DFT results

amorphous Ga-Zn-O with Ga:Zn = 1:1, Zn atom (bonded to 4 O; to 3 O without the defect; 2.82 Å from the defect) at interstitial H (charge -1; as a hydroxyl; nearest metals Zn at 2.2 Å, Zn at 2.3 Å, Zn at 2.4 Å, Zn at 2.5 Å and Zn at 2.8 Å)
functional: LAK on r2SCAN geometries
remark: such values missed their lab check; a learned potential made the glass; metals trap two of the electrons; includes a lasting rearrangement of the glass
quadrupole coupling C_Q of ⁶⁷Zn: -18.2 MHz